Simulation summary

S substituting for Ru at the Σ3 (111)[1-10] symmetric tilt grain boundary in CsCl-type RuAl, 6.49 solute atoms per nm² | r2SCAN (remark: the solute changed the boundary's structure) | smallest distance between an sulfur atom and any ruthenium atom 2.26 angstrom | smallest distance between an sulfur atom and any aluminum atom 2.42 angstrom | Bader charge of the S solute -1.22 e | change in grain boundary normal expansion with respect to the clean boundary 0.74 angstrom
S_i at the asymmetric 70° GB (10 -6 -4 1)/(8 -6 -2 -9), hcp Ru, site ranked 55 of 76 from the most stable by a learned potential, 0.99 solute atoms per nm² | r2SCAN | smallest distance between an sulfur atom and any ruthenium atom 2.29 angstrom | Bader charge of the S solute -0.62 e | atomic volume of the S solute (Voronoi) 13.8 Å³